DFT results

## ThCdAs2 (P3m1), elements: metals
r2SCAN+rVV10 results
lowest energy change on exchanging the positions of two dissimilar atoms: 1.53 eV